DFT results

BaPtIn2 in Cmcm was studied in PBEsol + SOC, where its a-axis plasma energy equals 3.6 eV, its plasma energy ħω_p in the b direction equals 3.6 eV and its ω_p (E ∥ c) equals 3.7 eV.
inverse perovskite Tb3InN was studied in DFT (r2SCAN), where its one-dimensional r.m.s. amplitude of vibration of terbium atoms at 0 K equals 0.034 Å, its one-dimensional r.m.s. amplitude of vibration of indium atoms at 0 K equals 0.038 Å and its one-dimensional r.m.s. amplitude of vibration of nitrogen atoms at 0 K equals 0.056 Å.